First-principles data

amorphous HfO2 with 6.7 OH/nm², reaction O-[C4H12NSi]* + HfI4 → O-HfI3* + [C4H12NSi]I at a full inhibitor layer of bis(dimethylamino)dimethylsilane (bound by SiMe2(NMe2)2 + H* → SiC4H12N* + C2H7N; 1.7 per nm²), less one molecule per cell,, 1.19 nm² cell, gas at 10 Pa by transition-state theory on HSE06-D3(BJ)//r²SCAN+rVV10 (remark: not checked against measurements; one patch of a glass that a learned potential made; with estimated vibrations) => log10 of the net rate per site in s⁻¹ at 350 °C, ignoring competing reactions -0.3
clean TiN(100), (dimethylamino)dimethyl(3,3,3-trifluoropropyl)silane adsorbed, 1.16 nm² cell by r²SCAN+rVV10 (remark: not checked against measurements) => molecular adsorption energy, E(surface + molecule) − E(surface) − E(molecule) -1.40 eV
clean Ru(0001) surface, reaction Ru(tmm)(CO)3 → Ru(tmm)(CO)2* + CO* (Ru(tmm)(CO)3 = tricarbonyl(trimethylenemethane)ruthenium) at a full inhibitor layer of (3-aminopropyl)triethoxysilane (bound by APTES → SiC9H22NO3* + ½ H2; 1.3 per nm²), 1.57 nm² cell, gas at 10 Pa by transition-state theory on optB88-vdW//r²SCAN+rVV10 (remark: not checked against measurements; from a constrained structure, not a true saddle; the inhibitors move aside, over an unknown barrier; the rate leaves out the wait in a deeper state, so may be far too fast; the top may be a constrained point on the way into the layer; with estimated vibrations) => log10 of the net rate per site in s⁻¹ at 150 °C, ignoring competing reactions 0.1, log10 of the net rate per site in s⁻¹ at 250 °C, ignoring competing reactions -0.3, log10 of the net rate per site in s⁻¹ at 350 °C, ignoring competing reactions -0.4
clean W(110) surface, reaction HfCl4 → HfCl3* + Cl* at a full inhibitor layer of (3-aminopropyl)triethoxysilane (bound by APTES → SiC7H18NO2* + C2H5O*; 1.3 per nm²), less one molecule per cell,, 1.48 nm² cell by r²SCAN+rVV10 (remark: not checked against measurements) => ETS − E(separated reactants) -3.12 eV, activation barrier from the adsorbed state 0.17 eV, inhibitor-induced shift in transition-state energy (inhibited minus uninhibited surface, each at its best site) -0.10 eV, ΔE, separated reactants → adsorbed products -3.21 eV